Simulation summary

BiAl4InSb4(0001) slab (No. 160) / r²SCAN+rVV10 (remark: may be polar) / specific surface energy: 0.64 J/m2
Li2Nb4O11 (R3c) / HSE / net magnetization: 0.00 μB/atom
ordered Hf0.5Ti0.5S3 (No. 6) / HSE06+D3 / calculated minimum direct energy gap: 1.50 eV / D_calc: 4.70 g/cm³ / decomposition energy ΔEd (compound minus competing phases): 15 meV per atom
Ni3Be2Si2 (R3m) / r²SCAN / net magnetization: 0.00 μB/atom
Cs2PtSn12 (Fm-3) / r²SCAN / formation energy from the elements: -0.08 eV/atom
Sn3LaTlSe5 (No. 160) / r²SCAN / D_calc: 6.07 g/cm³ / decomposition energy ΔEd (compound minus competing phases): 45 meV per atom / atomization energy per atom: 3.73 eV/atom
Nb3ScBa4O12 (No. 229) / r²SCAN, from the Fermi surface / ⟨ωp⟩: 3.05 eV
Sn3TiHf4O16 (No. 1) / r²SCAN / average volume per atom: 11.8 Å³ per atom
InMoS2 (R3m) / r²SCAN / D_calc: 5.60 g/cm³ / atomization energy per atom: 4.14 eV/atom / density of states at the Fermi energy: 0.45 per eV per atom
FeLiNa3H6 (No. 167) / r²SCAN+rVV10 / formation energy from the elements: -0.31 eV/atom
Bi2SrO6(2-1-12) slab (No. 162) / r²SCAN+rVV10 (remark: may be polar) / specific surface energy: 0.99 J/m2
MoTlBr4 (No. 14) / HSE / calculated minimum direct energy gap: 3.12 eV
CaGa2O4 (Pnma), temperature: 300 / Boltzmann equation in PET-MAD, on a structure that the potential relaxed and DFT didn't / relative coherence contribution to the lattice thermal conductivity at 300 K (BTE, machine-learned potential): 10.00 % / τ_4ph⁻¹/τ_tot⁻¹ for heat-carrying phonons at T = 300 K (machine-learned potential, Boltzmann equation): 3.0 % / MFP below which phonons contribute 50% of κ_lat at 300 K (ML potential, BTE): 19.5 nm / 300 K lattice thermal conductivity (LTC) along a from the Peierls–Boltzmann equation using a machine-learned potential: 6.57 W m⁻¹ K⁻¹ / b-axis lattice thermal conductivity at 300 K (machine-learned interatomic potential, phonon BTE): 10.83 W m⁻¹ K⁻¹ / c-axis lattice thermal conductivity at 300 K from the Boltzmann transport equation with a machine-learned potential: 5.24 W m⁻¹ K⁻¹
ordered SnSb0.5As1.5 (No. 164) / r²SCAN+rVV10 / K0: 76 GPa
Ba2CuTaO6 (Fm-3m) / an independent-particle absorption spectrum (r²SCAN+U) / maximum theoretical power conversion efficiency (PCE) of a solar absorber layer 100 nm thick: 24.0 %
AgGa3 (Pmm2), (011) surface / r²SCAN+rVV10 / specific surface energy: 0.73 J/m2
Ru4ZnSi3 (P4/mmm) / r²SCAN / average volume per atom: 12.5 Å³ per atom
Al2MgSiAs4(102) slab (No. 82) / r²SCAN+rVV10 / specific surface energy: 0.89 J/m2
Zn3RuSc2 (No. 166) / r²SCAN / average volume per atom: 16.2 Å³ per atom
Zn2CdBeP4 (No. 4) / r²SCAN / D_calc: 4.56 g/cm³ / decomposition energy ΔEd (compound minus competing phases): 118 meV per atom / atomization energy per atom: 2.85 eV/atom
Ag3PSe4 (No. 215), non-spin-polarized / r²SCAN+rVV10 / average volume per atom: 24.8 Å³ per atom
Cr3Fe2O12 (No. 14) / r²SCAN / average volume per atom: 14.3 Å³ per atom
zircon-type NbBO4 / r²SCAN / r2SCAN full-QHA average linear CTE at 300 K: 3.4 ppm/°C / fraction of the positive contribution to thermal expansion canceled by modes with negative Grüneisen parameters at 300 K (r2SCAN): 3 %
Ga2Al2SnO8 (C2/m) / r²SCAN / high-frequency relative permittivity: 3.34 / minimum optical phonon frequency at q = 0: 115 cm^-1 / highest Γ-point phonon frequency including LO–TO splitting: 812 cm^-1